- AlEt3 adsorbed on GaN(0001), with OH on three in four of the top Ga atoms and H2O on the rest, coverage 0.95 per nm², reacted: split into AlC4H11O (with OH from the surface, on O) and C2H5 (on Ga), 1 Al-C bond opened: r2SCAN+rVV10 (remark: not checked against measurements; the slab has an unscreened polarization field; counts from the monomer, though the vapour can be largely dimers; the surface is metastable, as it has a lower form; other products may be lower) reactive adsorption energy from the gas (negative if exothermic) -1.92 eV
- the reaction Me-amd* → CH3NC(CH3)NCH2* + H* on Al-terminated Ni2Al3(10-11), Me-amd: N,N'-dimethylacetamidinate: RPBE//rev-vdW-DF2 activation barrier from the adsorbed reactant 1.68 eV
- reaction NiCp(NO)* → Ni(Cp)* + NO* on Al/Ni-terminated NiAl(110) precovered with 22.4 Ni per nm², supercell area of 0.94 nm²: harmonic transition-state theory on r2SCAN+rVV10//rev-vdW-DF2 (remark: the same calculation in rev-vdW-DF2 missed its lab check on clean surfaces' barriers; the surface itself rearranges; may include the slab's own magnetism; the layer rearranges into a higher form than its reference, and a lower one may exist; an adsorbed state may be short-lived; may be too fast, as any rise to the separated fragments isn't counted) log10 of the forward rate constant in s⁻¹ (200 °C) 10.8, log10 of the forward rate constant in s⁻¹ (300 °C) 11.0, log10 of the forward rate constant in s⁻¹ (400 °C) 11.2
- gaseous Si(CF3), name: (trifluoromethyl)silicon: G0W0@ωB97X-D3(BJ)//ωB97X-D3(BJ) (remark: not checked against measurements) binding energy of occupied level 13 (counted from the highest, with levels of like energy grouped) 40.3 eV
- amorphous In-Ga oxide (In:Ga = 1:2), O atom (neighbours Ga at 1.80 Å (which has 4 O), Ga at 1.85 Å (4 O), In at 2.39 Å (6 O)), defect-free, quenched sample 6: LAK ΔSCF on r2SCAN geometries (remark: not checked against measurements; a learned potential made the glass) core-level O 1s binding-energy shift (relative to its element's mean in the defect-free film) 0.15 eV
- amorphous In-Ga-Zn oxide (In:Ga:Zn = 3:2:1), In atom (with a share of the trapped electrons; neighbours O at 2.12, 2.24, 2.25, 2.34 and 2.36 Å; nearest metal In at 2.87 Å; 3.97 Å from the defect) at interstitial H (charge -1; as a hydroxyl; nearest metals Ga at 2.3 Å, Zn at 2.6 Å, In at 2.7 Å, Ga at 2.7 Å and Ga at 3.0 Å): LAK on r2SCAN geometries (remark: such values missed their lab check, which had only other elements; a learned potential made the glass; it may ionize in a larger cell; metals trap two of the electrons, and in HSE06 such forms are almost never as stable as charge +1) quadrupole coupling C_Q of ¹¹⁵In -281 MHz, field-gradient asymmetry η 0.47
- wurtzite GaN with Ca on 25% of the cation sites and Ge on 25% of the cation sites, stress-free, one quasi-random Ga24Ca12Ge12N48 cell, lowest unconstrained path found for polarization reversal in 48 formula units: PBEsol (remark: not checked against measurements) switching barrier 58.5 meV per formula unit
- clean (111) surface of copper, C atom (in C5O5W; bonded to O and W; one of 3 alike) of the adsorbed product of the step W(CO)6 → W(CO)5* + CO*, 1.14 nm⁻² coverage: r2SCAN+rVV10 (remark: the product may have lower forms) bond length C-O 1.15 Å, bond length C-W 2.05 Å, height above the adsorbate-free surface's top heavy atom 2.5 Å
- α-cristobalite SiO₂(101) surface with 2.4 OSi(CH3)3 and 2.4 OH groups per nm², N atom (in a molecule with no bond to the surface; bonded to 2 C and Sn; accepting an H bond from O) of intact adsorbed Sn(NMe2)4, 0.61 nm⁻² coverage: HSE06 ΔSCF on r2SCAN+rVV10 geometries (remark: its lab check passed, but had no case like this; one of several forms of this termination; at best metastable, as a reacted form is lower) core-level N 1s binding energy (from the vacuum level of the adsorbate-free surface, calibrated to one measured line) 403.38 eV
- the transition state for diffusion of N into the ferromagnetic Ni(111) surface, 2.1 N atoms/nm², between its most stable site up to 2.15 Å deep and that 2.15 to 4.3 Å deep: rev-vdW-DF2 height of N above the clean surface's top atoms -2.12 Å, distance from N to the nearest Ni 1.69 Å, Bader charge of N -0.84 e, change in the slab's magnetic moment -3.0 μB
- gaseous TiCl(NH2)2, name: diamidochlorotitanium: binary-encounter-Bethe (BEB) theory on G0W0 levels//ωB97X-D3(BJ) (remark: not checked against measurements) total electron-impact ionization cross section at 50 eV 12.6 Å², total electron-impact ionization cross section at 70 eV 13.3 Å², total electron-impact ionization cross section at 100 eV 12.9 Å², total electron-impact ionization cross section at 200 eV 10.3 Å², total electron-impact ionization cross section at 500 eV 6.10 Å², total electron-impact ionization cross section at 1000 eV 3.71 Å²
- hydroxylated α-Al₂O₃(0001) surface with 15.3 bridging OH groups per nm², Cl atom (in Cl2Hf; bonded to Hf; one of 2 alike) of the adsorbed product of the step O-H* + O-HfCl3* → (O)2HfCl2* + HCl (earlier: HfCl4 binds at O-H and loses Cl as HCl), 0.73 nm⁻² coverage: PBEsol ΔSCF on r2SCAN+rVV10 geometries (remark: its lab check passed, but had no case like this; the product may have lower forms) core-level Cl 2p3/2 binding energy (from the vacuum level of the adsorbate-free surface, calibrated to one measured line) 202.70 eV
- a-GaZnO (Ga:Zn = 2:1), O atom (neighbours Ga at 1.80 Å (which has 4 O), Ga at 1.87 Å (4 O), Ga at 2.07 Å (5 O)), no defects, quench no. 5, restructured to lower energy, spectral broadening 1 eV, energy calibration based on the experimental peak position of ZnO: r2SCAN with a full core hole (remark: not checked against measurements; a learned potential made the glass) peak cross-section of the O K-edge absorption (1st of 3 peaks) 0.88 Mb, peak cross-section of the O K-edge absorption (2nd of 3 peaks) 0.83 Mb, peak cross-section of the O K-edge absorption (3rd of 3 peaks) 0.95 Mb
- fluorinated m-ZrO₂(1̄11), F areal density 18.0 × 10¹⁴ cm⁻², reaction Zr(CH3)* + 3 F* → Zr vacancy + ZrF3(CH3)(g) at a top Zr atom (originally bonded to 6 F; already out on the surface, 6.4 Å from its lattice site), on a reconstructed surface, cell area 1.33 nm²: rev-vdW-DF2//r2SCAN+rVV10 (remark: not checked against measurements; includes a rearrangement of the surface; the surface has many rebuilt forms, and lower ones may exist; the surface is metastable, as it has a lower form) desorption energy of the etch product 1.59 eV
- reaction of Si(CH₃)₂(N(CH₃)₂)(OH) with H₂O in the gas phase to give Si(CH₃)(N(CH₃)₂)(OH)₂ and CH₄: ωB97X-D3(BJ) reaction entropy at 298 K and 1 bar -10.5 J/(mol K), zero-point contribution to the reaction enthalpy 2.8 kJ/mol
- HfO₂/SiO₂ on strained Si₀.₇₅Ge₀.₂₅(001) lattice-matched in plane to Si, Si dangling bond (backed by one Ge, one O and one Si) with added NH2 (charge 0; 0.3 Å into the amorphous SiO2 from the Si0.75Ge0.25/SiO2 interface at the channel's upper face; nearest its centre are N at 0.2 Å, H at 1.1 Å and H at 1.1 Å) in a stack: PBEsol on HSE06 geometries (remark: atoms' shifts narrowly missed their lab check; one small model of the interface; the alloy is an ordered stand-in) initial-state Si 2p binding-energy shift caused by the defect (one atom 3.7 Å from the defect's centre) -0.01 eV, initial-state Si 2p binding-energy shift caused by the defect (mean over 2 atoms 3.8 Å from the defect's centre) 0.02 eV, initial-state Si 2p binding-energy shift caused by the defect (one atom 3.9 Å from the defect's centre) 0.06 eV, initial-state O 1s binding-energy shift caused by the defect (one atom 4.0 Å from the defect's centre) 0.04 eV, initial-state O 1s binding-energy shift caused by the defect (mean over 2 atoms 4.1 Å from the defect's centre) 0.07 eV, initial-state Si 2p binding-energy shift caused by the defect (one atom 4.4 Å from the defect's centre) 0.02 eV